When Co_{Al} in GaAlSb₂ (P4̄m2, #115) (chemically ordered alloy) is calculated with HSE06, the distance from the Co atom to its nearest neighbour, Sb (charge 0) is 2.59 Å, the displacement of the Co atom from the lattice site (charge 0) is 0.01 Å, the distance from the Co atom to its nearest neighbour, Sb (charge -1) is 2.59 Å and the displacement of the Co atom from the lattice site (charge -1) is 0.01 Å.